Calculated properties

TiSiN2O (Cc, no. 9), neutral O vacancy, supercell size: 30 atoms, reference: pure elements / GGA-PBEsol / formation energy 5.59 eV
Ge3Si3N8 (Pm, no. 6), neutral Si vacancy (site 1 of 3), supercell size: 28 atoms, reference: pure elements / SevenNet-0 (machine-learned potential) / formation energy 10.86 eV